DFT results

IrNb (P4/mmm); DFT (PBEsol); theoretical band gap Eg: 0.00 eV [measured: IrNb (phase not stated): band gap = 0 eV (a metal, no gap)]
ordered ScIn0.5Ga0.5O3 (P-3m1); SevenNet-l3i5 (machine-learned potential); wavenumber of the lowest-lying optical phonon at the Brillouin zone centre (negative if imaginary): 59.58 1/cm